crystal & symmetry & system & method & VBM depth below vacuum [eV] \\
\hline
Ca$_{2}$Cl$_{3}$Br(11$\bar{2}$0) surface & P$\bar{6}$m2, #187 & 9.4 Å film & PBE0@PBE & 7.43 \\